First-principles data

[HSE] Ca5Pd2 (001) (space group C2/c), film 3.8 angstroms in thickness (remark: doubtful: it includes the strain energy of another functional's geometry): specific surface energy = 0.6 J/m^2
[HISS] In4AlN5 (space group Cm): calculated band gap = 1.9 eV
[r²SCAN+D3(BJ)] CuRuBr6 (space group C2/m): unit-cell parameter a = 6.580 Å, unit-cell parameter b = 10.91 Å, length of lattice vector c = 6.599 Å, crystallographic density Dx = 4.927 g/cc, average nearest-neighbor distance ⟨dNN⟩ = 2.419 Å, cell angle beta (conventional cell) = 113.6 degrees
[GGA-PBEsol] Sc4BiTeS2 (space group Pmmm): volume = 22 Å3/atom
[GGA-PBEsol] LiCNS (010) (space group Pnma), film 5.4 angstroms in thickness (remark: doubtful: the cells may differ in a second way, such as a distortion that only some of them made, so their differences needn't come from the stated change): conduction band minimum below the vacuum level = 2.8 eV
[r²SCAN+rVV10] ScRhCu4 (space group F-43m), neutral Sc-on-Rh antisite (Sc_Rh), 24-atom supercell, elemental reference states (remark: doubtful: it includes the strain energy of another functional's geometry): E_f = 0.2 eV
[r²SCAN] Cd2Zn2SSe3 (space group Amm2), substitutional P impurity at the Se site (P_Se) (site 2 of 2), sublattice concentration 1/12: unit-cell parameter a = 4.046 Å, unit-cell parameter b = 8.203 Å, length of lattice vector c = 11.84 Å, mean dopant-site bond length (CN = 4) = 2.415 Å, relative change in volume per atom = -0.849 %
[HSE] ThSi2-type yttrium disilicide (space group I41/amd), substitutional As impurity at the Si site (As_Si), sublattice concentration 1/20: substitution energy E_sub = 0.0 eV
[MACE-MPA-0 (machine-learned potential)] ScMoB2 (space group Amm2): bulk modulus B0 = 201 GPa
[BEEF-vdW] MnCoPtNi6 (space group Cm): magnetic moment = 1.0 μB/atom
[GGA-PBEsol] Ca3Mg2In3 (space group Immm), (100) surface, 11.7 Å film: calculated band gap = 0.0 eV
[PBEsol+DMFT] MgPd5Te (space group P4/mmm), Cl substituting for Te, 1 in 4: largest persistent d-electron local moment in the paramagnet = 0.015 μ_B, maximum equal-time d-shell moment = 0.613 μ_B
[DFT-LDA] Zn2SnSiP4 (space group I-4), substitutional Se impurity at the P site (Se_P), sublattice concentration 1/16 (remark: doubtful: it includes the strain energy of another functional's geometry): substitution energy E_sub = 0.6 eV
[r²SCAN] YRh2B2C (space group I4/mmm), (100) surface, 9.4 Å film: vacuum work function = 4.2 eV
[r²SCAN] RuCoNi (100) (space group C2/m), film 5.2 angstroms in thickness: average nearest-neighbor distance ⟨dNN⟩ = 2.525 Å, z_max − z_min of the slab's atomic positions = 3.458 Å, shortest interatomic contact = 2.520 Å
[optPBE-vdW] NiCuIn3 (space group P3m1): electronic density of states near the Fermi level (within about 0.4 eV) = 0.280 states/eV per atom